[HISS] an In dangling bond (backed by two P and one O) with added F near the interface of HfO2 on In-terminated InP(001), 1.0 Å into the InP from interface 2, the lower cation-terminated (001) face of InP against HfO2 (remark: one site in one model; the site was built around H, so may be tight; a lower structure may be missing; the passivant doesn't stay bonded at the defect; the defect moves or rebonds away from this site; its depth differs with its charge; not checked against measurements): passivation reaction energy relative to F2 molecules, with the Fermi level at InP midgap (negative if exothermic) = -3.43 eV, passivation ΔE (exothermic negative) for reaction with HF giving off 1/2 H2, Fermi level at gap center of InP = -0.39 eV
[rev-vdW-DF2//r²SCAN+rVV10] otherwise bare GaAs(110) surface under −3.0% biaxial strain, reaction H* + H* → H2(g) (recombinative desorption) at two bonded surface atoms (Ga-H and As-H), 1.27 nm² simulation cell (remark: r2SCAN+rVV10 missed its lab check on barriers; a higher saddle may lie on the way): activation energy = 1.23 eV, reverse barrier from the adsorbed products = 1.32 eV
[r²SCAN] zinc-blende AlAs in F-43m, O on As's site next to Si on Al's site, charge 0, C3v symmetry, local vibrational mode: the 5th highest of 8, shared by the defect's O and Si, in a phonon gap: fraction of the mode's kinetic energy localized on the defect's O atom = 0.34, fraction of the mode's kinetic energy localized on the defect's Si atom = 0.33, proportion of the vibrational mode's kinetic energy carried by an Al neighbour 1.90 Å away from the O of the defect (greatest share of 3 such neighbours) = 0.04, fraction of the mode's kinetic energy on an Al atom 1.90 Å from the defect's O (2nd largest fraction among 3 such atoms) = 0.04, proportion of the vibrational mode's kinetic energy carried by an Al neighbour 1.90 Å away from the O of the defect (3rd greatest share of 3 such neighbours) = 0.03, angle between ⟨111⟩ and the displacement of the defect O atom = 0 °
[GGA-PBEsol] pristine Ni(111), band of the Ni-O stretch of O bonded to Mo and Ni (2 modes per cell) at the reacting site after the step MoO2Cl2 → MoO2Cl* + Cl*, slab model with a cell area of 0.8 nm² (remark: not checked against measurements; the product may have lower forms): integrated IR absorption intensity per cell, polarised along the surface normal = 0.6 km/mol
[r²SCAN on HSE06 geometries] alpha-Al2O3 in R-3c, interstitial copper next to a gallium substitutional on aluminum (Cu(i)–Ga(Al)), charge 0, spin 1/2, about C3 symmetry, nucleus: Cu with 1 Ga at 2.10 Å, 6 O at 2.12 to 2.17 Å and 1 Al at 2.28 Å, part of the defect, 2.1 Å from the atom with the most spin (remark: transition-metal guests' couplings missed their lab check; this charge is never the stable one; the orbital term is left out, and may be large): ⁶³Cu anisotropic hyperfine constant b (A∥ = a + 2b) = 81.3 MHz
[r²SCAN molecular dynamics] α-cristobalite SiO2(101), Si–H coverage 4.9 nm⁻², one impact of a neutral 25 eV Ar atom, 0° incidence (along the normal), aimed 0.1 Å from the top Si atom, passing an H 1.3 Å above the top at 0.68 Å and an Si at the top at 0.10 Å, slab temperature 0 K, depths from the uppermost host atom, positive into the slab (remark: the total energy wasn't well conserved; one trajectory, not a mean): E_kin of the projectile at 51.2 fs = 0.51 eV, E_kin of the projectile at 78.4 fs = 1.23 eV, E_kin of the projectile at 103.8 fs = 1.25 eV
[r²SCAN] amorphous InGaZnO_x (In/Ga/Zn molar ratio 4/2/3), Zn atom (neighbours O at 1.92, 1.99 and 2.00 Å; H at 1.58 Å; nearest metal In at 3.02 Å; 1.58 Å from the defect) at an O vacancy with one H 3.7 Å away (charge -1; as H on metal; the missing O was bonded to 1 In, 1 Ga and 2 Zn; the metals nearest to the vacant site are Zn at 1.6 Å, In at 2.0 Å, In at 2.2 Å, Zn at 2.3 Å and Ga at 3.0 Å) (remark: such values missed their lab check; a learned potential made the glass; it may ionize in a larger cell; metals trap two of the electrons, and in HSE06 such forms are almost never as stable as charge +1): C_Q(⁶⁷Zn) = -20.1 MHz, electric-field-gradient (EFG) asymmetry η = 0.57
[DD-r²SCAN] tetragonal SrTiO3 in I4/mcm, Ru on Ti's site, net spin 2 μB at charge +2 and 3 μB at charge +1 (remark: a lower electronic state was found; depends on the cell's size; may include a distortion of the host itself; such values missed their lab check): vertical optical emission energy, conduction band to defect, charge +2 before capture = 2.43 eV, vertical excitation energy from the VBM to the defect level, initial charge state +2 = 1.32 eV
[rev-vdW-DF2//r²SCAN+rVV10] ScF3(100) at its fivefold site, ligand transfer F* + Al(CH3)3 → CH3* + AlF(CH3)2, which hands CH3 to a top Sc atom (originally bonded to 5 F; already with 1 CH3 in place of as many F), 1.62 nm² cell (remark: not checked against measurements): ΔE_ads before reaction (negative if bound) = -1.49 eV, reaction energy from the separated reactants to the separated products = 1.30 eV, reaction energy with products still adsorbed, relative to the separated reactants = -0.55 eV, E_des of the gaseous product = 1.85 eV
[r²SCAN] Ag-decorated Σ5 (310)[001] symmetric tilt grain boundary in bcc Mo, solute coverage 1.27 atoms/nm² (remark: this method missed its lab check): most negative segregation energy among the sites, from the most stable site in bulk Mo (negative = attractive) = -0.73 eV
[rev-vdW-DF2] hydroxylated monoclinic HfO2(-111) with terminal and bridging OH densities of 2.3 and 2.3 nm⁻² respectively, band of the O-H stretch of OH bonded to Hf (one mode per cell) at the reacting site before the step O-H* + GaEt3 → O-GaEt2* + C2H6, slab model with a cell area of 1.3 nm² (remark: such values missed their lab check in r2SCAN+rVV10): harmonic vibrational wavenumber ν̃ = 3684 1/cm
[LAK on r²SCAN geometries] amorphous In-Zn mixed oxide with a molar In-to-Zn ratio of 1:5, Zn atom (bonded to 4 O; 2.72 Å from the defect) at interstitial H (charge -1; as a hydroxyl; nearest metals Zn at 2.4 Å, Zn at 2.4 Å, Zn at 2.4 Å, Zn at 2.6 Å and Zn at 2.7 Å) (remark: such values missed their lab check; a learned potential made the glass; metals trap two of the electrons, and in HSE06 such forms are almost never as stable as charge +1; includes a lasting rearrangement of the glass): C_Q(⁶⁷Zn) = 39.2 MHz
[G0W0@ωB97X-D3(BJ)//ωB97X-D3(BJ)] gaseous Sc(MeCp)2, name: bis(methylcyclopentadienyl)scandium (remark: not checked against measurements): ionisation energy of occupied level 1, counted from the highest, degenerate levels grouped = 4.7 eV, ionisation energy of occupied level 2, counted from the highest, degenerate levels grouped = 8.1 eV, ionisation energy of occupied level 3, counted from the highest, degenerate levels grouped = 8.3 eV, ionisation energy of occupied level 4, counted from the highest, degenerate levels grouped = 8.4 eV, ionisation energy of occupied level 5, counted from the highest, degenerate levels grouped = 8.6 eV, ionisation energy of occupied level 6, counted from the highest, degenerate levels grouped = 12.1 eV
[HSE06 on r²SCAN geometries] Si in Fd-3m, oxygen replacing silicon at the Shockley partial of 30° character, Burgers vector 1/6⟨112⟩, line along ⟨110⟩, glide plane (111), core structure: glide set, with its core atoms paired along the line, one defect per 15.4 Å of line (remark: the same calculation in r2SCAN missed its lab check): E_b to the dislocation (q = 0, E_b > 0 attractive) = 1.87 eV
[r²SCAN+rVV10//rev-vdW-DF2] the reaction 1/2 [Al(N(CH3)2)3]2(g) + 1/4 [CuCl]4(g) → Cu(s) + Al(N(CH3)2)2Cl(g) + CH3NCH2(g) + 1/2 H2(g) (remark: this method missed its lab check, putting depositions too far uphill): electronic energy change of the reaction, ΔE = 1.24 eV, Gibbs free energy of reaction at 200 °C and 1 bar partial pressure of each gas = -0.35 eV, Gibbs free energy of reaction at 300 °C and 1 bar partial pressure of each gas = -0.63 eV, Gibbs free energy of reaction at 400 °C and 1 bar partial pressure of each gas = -0.92 eV
[PBEsol (partly with r²SCAN force constants) + T-matrix and Boltzmann transport] cubic GaSb, hafnium substitutional on gallium (HfGa), q = +1, n_def = 1 × 10²⁰ cm⁻³, no scattering by free carriers (remark: the same calculation in r2SCAN missed its lab check on dopants that give free carriers; the defect's scattering is probably a little low; the host's gap nearly or wholly closes in this functional): mean phonon-defect scattering rate at 0.5 THz (force-constant perturbation only) = 0.48 ns⁻¹, mean phonon-defect scattering rate at 1 THz (force-constant perturbation only) = 20 ns⁻¹, mean phonon-defect scattering rate at 1.5 THz (force-constant perturbation only) = 89 ns⁻¹, mean phonon-defect scattering rate at 2 THz (force-constant perturbation only) = 54 ns⁻¹, mean phonon-defect scattering rate at 3 THz (force-constant perturbation only) = 7.5 ns⁻¹
[optB88-vdW//rev-vdW-DF2] SiH2Cl2* → SiHCl2* + H* on the Si-terminated Mo3Si(110) surface with 3.0 CO/nm² preadsorbed, periodic surface cell of 1.35 square nanometres (remark: not checked against measurements; an adsorbed state may be short-lived; it may split as it lands): reaction energy with each species adsorbed separately = 0.14 eV
[r²SCAN+rVV10 with PBEsol's Born charges and ε∞] SrZrO3 (perovskite) with vacancy concentrations of 1/8 V_Zr and 2/8 V_O per formula unit, minimum-energy configuration among those sampled, fully optimized, P1 symmetry, a ≤ b ≤ c in pseudocubic notation, monodomain, clamped-cell response at 0 K (remark: not checked against measurements; the perovskite cell is partly reconstructed): ΔD/(ε_0 ΔE) along c between E = ±1 MV/cm = 23.3, polarization change ΔP from 0 to 1 MV/cm along the stiffer of the ±c directions = 1.96 μC/cm², stored energy per unit volume at 1 MV/cm applied along c in the stiffer sense = 0.98 J/cm³, P(1 MV/cm) − P(0) along c in the softer sense = 1.98 μC/cm², dielectric energy storage density at 1 MV/cm along the more polarizable of the +c and −c directions = 0.99 J/cm³
[r²SCAN+rVV10//rev-vdW-DF2] ligand dissociation Rh(CF3C(O)CC(CF3)O)(CO)2* → Rh(CO)2* + CF3C(O)CC(CF3)O* on the (100) facet of Rh (remark: this method puts whole depositions too far uphill): reaction energy with each species adsorbed separately = -0.48 eV
[r²SCAN] amorphous Ga-Zn oxide (Ga:Zn = 2:1), Ga atom (bonded to 4 O; 3.60 Å from the defect) at an O vacancy holding one H (charge +1; as H on metal; the missing O was bonded to 3 Ga; nearest metals Ga at 1.6 Å, Ga at 2.2 Å, Ga at 2.7 Å, Zn at 3.2 Å and Ga at 3.5 Å) (remark: not checked against measurements; a learned potential made the glass; without the cell's charged background, about 0.2 eV higher per unit of positive charge; with the core hole its sign may differ): ΔE_B(Ga 1s, initial state) with respect to the pristine-film Ga average = 0.04 eV, Ga 1s binding energy shift without final-state effects, relative to the same atom in the absence of the defect = -0.11 eV
[rev-vdW-DF2] β-Si3N4(0001) surface terminated with 6.0 NH2 and 6.0 NH per nm², band of the skeletal bend at C bonded to Mo and O (mixed with the skeletal bend at Mo bonded to five C and N; one mode per cell) at the reacting site after the step Mo(CO)6 → Mo(CO)5* + CO, slab model with a cell area of 1.5 nm² (remark: not checked against measurements; the product may have lower forms): integrated IR absorption intensity per cell, polarised along the surface normal = 0.1 km/mol
[LAK on r²SCAN geometries] P6₃mc phase of GaN with 1.39% of its gallium atoms replaced by lead (6.1×10²⁰ cm⁻³), periodic dopants in the neutral charge state, lattice vectors of the r2SCAN-relaxed undoped host, spin-orbit effects omitted (remark: not checked against measurements): doped-to-undoped conduction band velocity ratio at the filling level for one electron per dopant, corrected for supercell band folding = 0.92, unfolded CB spectral weight at E_F assuming 1 e⁻ per dopant = 82 %, site-projected CB weight on Pb (at the filling level for 1 electron/dopant) = 3.3 %, projected weight of the undoped conduction band on the atom to be replaced, at the level one electron per dopant would reach = 0.5 %
[RPBE on r²SCAN geometries] V2AlC in P63/mmc, iridium diffusion by exchange with a vacancy, substitutional on the Al site, paired with V_Al (remark: not checked against measurements; activation energies built on it missed their lab check): activation energy for migration within the (001) plane = 1.08 eV, maximum saddle-point energy of the dopant-moving jumps, with the lowest dopant–vacancy pair as zero = 1.08 eV
[r²SCAN] Al3Zr in I4/mmm, free-standing (001) nanofilm (thickness 3.66 nm), D0₂₃-type film of 25 atomic planes, Al termination on both sides, surface cut 2.14 Å above the first Al/Zr plane beneath, T = 300 K, I ∥ [110] (remark: not checked against measurements): width-normalised Sharvin conductance G_Sh/W = 21.0 G₀/nm, ballistic Landauer conductance per cross-sectional area G/A = 0.445 ×10¹⁵ S/m², ballistic conductance per unit area relative to bulk = 1.04, bulk-normalized conductivity (CRTA, same τ as bulk) = 0.955